monoclinic B4ScW (10-2) surface in P2/m, no. 10 by DFT-r2SCAN → γ_surf 2.68 J m⁻²